Ta(HN(CH3)2)(N(CH3)2)(NH) adsorbed on N-terminated ε-TaN(10-11) was studied in rev-vdW-DF2, where its nearest surface N distance from adsorbate Ta equals 2.12 Å, its shortest Ta_ads–Ta_surf distance equals 2.74 Å, its nearest surface Ta distance from adsorbate N equals 2.15 Å, its longest intra-adsorbate Ta-N bond length equals 2.24 Å and its longest intra-adsorbate C-N bond length equals 1.49 Å.